formula & functional & remark & result \\
\hline
the reaction Ti(CH3CH(CH2)CH3)(CH3)Cl2* + H* → Ti(CH3)Cl2* + CH3CH(CH3)CH3* on Al-terminated γ-TiAl(110) & harmonic transition-state theory on rev-vdW-DF2 & this method missed its lab check on barriers; a much lower path may exist & log10 of the forward reaction rate per site in s⁻¹ at unit coverages and 200 °C -0.7; log10 of the forward reaction rate per site in s⁻¹ at unit coverages and 300 °C 1.9; log10 of the forward reaction rate per site in s⁻¹ at unit coverages and 400 °C 3.7; log10 of the site-normalized backward rate constant in s⁻¹ at unit coverages, 300 °C 0.9 \\
(CH$_3$)$_3$CNH(a) → (CH$_3$)$_3$CN(a) + H(a) on the Mo(321) facet & harmonic transition-state theory on RPBE//rev-vdW-DF2 & - & log₁₀ of the forward rate constant k$_f$ (s⁻¹) at 200 °C 1.1; log₁₀ of the forward rate constant k$_f$ (s⁻¹) at 300 °C 3.2; log₁₀ of the forward rate constant k$_f$ (s⁻¹) at 400 °C 4.6; log10 of the site-normalized backward rate constant in s⁻¹ at unit coverages, 300 °C -0.9 \\